Calculated properties

- InSnGeTe in R-3m, No. 166: DFT-HSE06 theoretical band gap 0.31 eV
- SrAu2ThO4 in C2/m, No. 12: DFT-HSE06 theoretical band gap 3.92 eV
- KTlPb2S3 in Pm: DFT-HSE06 theoretical band gap 1.00 eV
- Pd2ZrS4 in I4_1/a, No. 88: DFT-HSE06 theoretical band gap 1.35 eV
- SrBi2O4 in R-3m, No. 166: DFT-r2SCAN theoretical band gap 2.72 eV
- RbSbCl2F2 in P2/c, No. 13: DFT-HSE06 theoretical band gap 4.56 eV
- K3HoS3 in C2/m, No. 12: DFT-HSE06 (remark: 4f levels left out) theoretical band gap 3.44 eV
- EuSO3 in P21/m: r²SCAN+rVV10 theoretical band gap 0.70 eV
- magnesium nickel hydride in Fd-3m, No. 227, no spin: DFT-r2SCAN theoretical band gap 0.00 eV; vs experiment: Mg2NiH4 (low-temperature monoclinic, C2/c): band gap 1.68 eV (powder, resistivity and reflection)
- langasite-type Ba3Zn3(TeO6)(PO4)2: DFT-HSE06 theoretical band gap 5.05 eV
- CuThNTe in P4/nmm: DFT-HSE06 theoretical band gap 1.84 eV
- hexagonal antiperovskite LiBa3N: DFT-r2SCAN theoretical band gap 0.00 eV